Q: What does HLE16 give for the (001) surface of KLiO (Cmce) (9.6 Å film)?
A: The ionization potential is 4.62 eV.

Q: What does rVV10 give for Ir substituting for Bi in tetradymite-type Bi2Te2Se (R-3m) (1 in 14)?
A: The substitution energy is 1.16 eV.

Q: What does r2SCAN+D3(BJ)-ATM give for a neutral Rh interstitial in Rb2KRhCl6 (P-3m1) (30-atom cell)?
A: The net spin moment of the cell is 1 μB and the largest spin moment on one atom is 0.388 μB.

Q: What does optB88-vdW give for Pb$_5$Se$_5$S (C2/m, no. 12)?
A: The density of states within about 0.4 eV of the Fermi level is 0.612 states/eV per atom.

Task: estimate the DFT-r2SCAN result for Zn$_2$Ba$_3$Ge$_4$ (001) (C2/m, no. 12) (film thickness 8.9 Å).
Answer: mean distance to the nearest neighbour 2.784 Å, distance between the film's outermost nuclei 6.549 Å and shortest distance between two atoms 2.434 Å

Q: What does PET-OMAD-S (machine-learned potential) give for PdPtMgGe (F$\bar{4}$3m, no. 216) (remark: without LO-TO splitting)?
A: The top optical phonon is 286 cm⁻¹.

Task: estimate the DFT (LDA) result for the (11-20) surface of In4P3Sb (R3m) (6.4 Å film).
Answer: ionization potential 5.24 eV

Task: estimate the DFT-PBEsol result for SnCuZr (P$\bar{6}$m2, no. 187).
Answer: bulk modulus 121 GPa

Q: What does PBEsol+DMFT give for the (10-10) facet of Y3MnAl3Ge2 (yttrium manganese aluminum germanide) (P-62m) (11.9 Å slab) (remark: not the ground state)?
A: The largest lasting moment of a d shell in the paramagnet is 2.679 μB and the largest instantaneous moment of a d shell is 3.026 μB.

Task: estimate the DFT-PBEsol result for TaGe (001) (P2$_1$3, no. 198) (film thickness 5.1 Å).
Answer: surface energy 2.04 J/m²

Q: What does DFT-r2SCAN give for the point defect $\mathrm{V_{Ni}}$ (q = 0) (site 1 of 4) in Ni$_8$Pt$_3$Nb (P3m1, no. 156) (36-atom cell, μ$_i$ = μ$_i$(pure element))?
A: The defect formation energy is 1.08 eV.

Task: estimate the DFT-PBEsol result for PrTeCl (100) (P4/nmm, no. 129) (film thickness 6.6 Å).
Answer: work function 4.90 eV

Task: estimate the r2SCAN+D3(BJ) result for a two-dimensional (2D) nanosheet of PtVS$_4$ (C2/m, no. 12) (2-layer-thick film).
Answer: cleavage energy 0.48 J/m²

Q: What does DFT-HSE06 give for the point defect $\mathrm{Ni_{Rh}}$ in GaRh$_2$Hf (I4/mmm, no. 139) (substituted fraction x = 1/16)?
A: The substitution energy is 1.44 eV.

Task: estimate the HISS result for Mo$_5$Ta$_4$Ti (110) (P4/mmm, no. 123) (film thickness 9.0 Å) (remark: doubtful: it includes the strain energy of another functional's geometry).
Answer: surface energy 2.90 J/m²

Q: What does HISS give for the point defect $\mathrm{Y_{i}}$ (q = 0) in AlY$_4$S$_3$ (Cmmm, no. 65) (periodic cell with 32 atoms)?
A: The density of states within about 0.4 eV of the Fermi level is 0.319 states/eV per atom.

Q: What does r2SCAN+SOC give for the point defect $\mathrm{Ba_{i}}$ (q = 0) in Ga$_4$SrBaO$_8$ (P$\bar{3}$1m, no. 162) (42-atom cell, μ$_i$ = μ$_i$(pure element)) (remark: doubtful: it includes the strain energy of another functional's geometry)?
A: The defect formation energy is 3.26 eV.

Q: What does vdW-DF-cx give for the point defect $\mathrm{As_{Se}}$ (site 3 of 4) in RbSb$_2$Se$_4$ (P$\bar{1}$, no. 2) (substituted fraction x = 1/24) (remark: doubtful: it includes the strain energy of another functional's geometry)?
A: The substitution energy is 1.49 eV.

Q: What does DFT-HSE06 give for BaYAgTe3 (Cmcm)?
A: The calculated widest gap near the Fermi level is 1.399 eV and the calculated gap between filled and empty levels is 1.399 eV.

Q: What does PET-MAD-S 1.6 (machine-learned potential) give for PbLiRbCl$_6$ (11$\bar{2}$0) (P312, no. 149) (film thickness 6.6 Å)?
A: The surface energy is 0.11 J/m².

Q: What does optB88-vdW give for the point defect $\mathrm{Pb_{Sb}}$ in Hf$_4$SbAs$_2$P (P$\bar{6}$m2, no. 187) (substituted fraction x = 1/4)?
A: The density of states within about 0.4 eV of the Fermi level is 0.333 states/eV per atom.

Q: What does GAM give for the point defect $\mathrm{Al_{Zn}}$ (site 2 of 3) in Zn$_9$Mg$_2$Ca (C2/m, no. 12) (substituted fraction x = 1/27) (remark: doubtful: it includes the strain energy of another functional's geometry)?
A: The substitution energy is 0.30 eV.

Q: What does MS1 give for ZnHg$_2$SeTe$_2$ (010) (Cm, no. 8) (film thickness 8.8 Å) (remark: doubtful: it includes the strain energy of another functional's geometry)?
A: The surface energy is 0.15 J/m².

Q: What does DFT-HSE06 give for the (0001) surface of NpCl3 (P63/m) (10.5 Å film)?
A: The calculated band gap is 3.19 eV.

Task: estimate the DFT-PBEsol result for Be$_4$SeO$_7$ (R3, no. 146).
Answer: highest zone-centre vibration of the computed cell 817.7 cm⁻¹

Task: estimate the MACE-MPA-0 (machine-learned potential) result for AlAuNiHf (10$\bar{1}$0) (P$\bar{3}$m1, no. 164) (film thickness 11.0 Å).
Answer: surface energy 1.95 J/m²

Task: estimate the DFT-HSE06 result for a (110)-oriented film of CuScSe$_2$ (thickness ≈ 11 Å, indices referred to the ordered cell, S substituted for the outermost Se).
Answer: calculated smallest direct gap 2.161 eV

Task: estimate the BEEF-vdW result for ordered Hg$_{0.25}$Zn$_{0.75}$Te (Cm, no. 8).
Answer: hole mass (harmonic mean over directions) 0.130 m_e

Task: estimate the DFT-HSE06 result for In3Ga3PAs5 (R3).
Answer: energy of formation -0.37 eV per atom

Q: What does MACE-MPA-0 (machine-learned potential) give for Pd$_2$AgScIn$_2$ (I4mm, no. 107)?
A: The energy of formation is -0.49 eV per atom.

Task: estimate the PET-OMAD-S (machine-learned potential) result for Mo$_5$WTa$_6$ (Immm, no. 71).
Answer: volume 16.3 Å³ per atom

Task: estimate the DFT-PBEsol result for Ni$_3$Co$_{10}$Ir (P3m1, no. 156).
Answer: elastic constant C13 135.4 GPa, elastic constant C33 448.0 GPa, elastic constant C44 99.63 GPa, largest spin moment on one atom 1.768 μB and Poisson's ratio (Hill average) 0.296